Simulation summary

According to BEEF-vdW (VASP), the monolayer Ni/Cu(111) surface with adsorbed oxygen has an E_ad of O at 1/4 ML coverage of -2.47 eV and a work-function change Δφ at 1/4 monolayer of 0.53 eV.